DFT results

Task: estimate the HSE06 hybrid DFT result for a nitrogen dangling bond with two Si neighbours and one Ga neighbour plus an added F atom, near the interface of Si3N4 grown on the polar faces of Al0.25Ga0.75N (1.1 Å into amorphous Si3N4 from interface 1 (metal-polar Al0.25Ga0.75N(0001)/Si3N4)) (remark: one site in one model; shallow levels aren't counted; a lower structure may be missing; the passivant also bonds to other atoms; the passivant doesn't stay bonded at the defect; the defect moves or rebonds away from this site; a nearby site is lower; a lower state of another sort isn't counted; the carrier is trapped on other atoms nearby).
Answer: equilibrium charge state with E_F = E_VBM of Al0.25Ga0.75N 2 e and stable charge state at the CBM of Al0.25Ga0.75N -2 e

Q: What does HSE06 hybrid DFT give for interstitial hydrogen near the interfaces of SiO2 with the two polar faces of Al0.25Ga0.75N (depth 4.8 Å in Al0.25Ga0.75N from interface 2 (N-polar (000-1) Al0.25Ga0.75N/SiO2), q = +1: bonded to 1 N, q = -1: bonded to 3 Al) (remark: one site in one model; shallow levels aren't counted)?
A: The equilibrium charge state with E_F = E_VBM of Al0.25Ga0.75N is 1 e and the stable charge state at the CBM of Al0.25Ga0.75N is -1 e.

Task: estimate the r2SCAN meta-GGA result for a V_O–H complex near the Al2O3/Al0.25Ga0.75N(0001) interface (0.8 Å inside the a-Al2O3 layer, measured from interface 1 with the Ga-face (0001) of Al0.25Ga0.75N) (remark: one site in one model; shallow levels aren't counted; the passivant doesn't stay bonded at the defect; a nearby site is lower; a lower state of another sort isn't counted).
Answer: equilibrium charge state with E_F = E_VBM of Al0.25Ga0.75N 3 e and stable charge state at the CBM of Al0.25Ga0.75N 1 e